First-principles data

rev-vdW-DF2 gives the reaction AlHCl2* → AlCl2* + H* on Al-terminated NiAl(100) a Al-H distance in the transition state (breaking bond) of 3.02 Å, a magnitude of the transition state's imaginary frequency (rigid slab) of 45 cm-1, a net Bader charge on the adsorbate in the transition state of -1.48 e and a zero-point correction to the forward barrier of -0.02 eV.